With r2SCAN+rVV10, we obtain for the initially bare InP(110) surface at HBr coverage of 4.1 nm⁻² (1.47 nm² cell) (remark: from a provisional projection) a mean ICOHP of the intact back bonds to P before the modification (surface In bonded to 1 Br of the added atoms) of -4.89 eV and a mean ICOHP of the intact back bonds to P after the modification (surface In bonded to 1 Br of the added atoms) of -4.40 eV.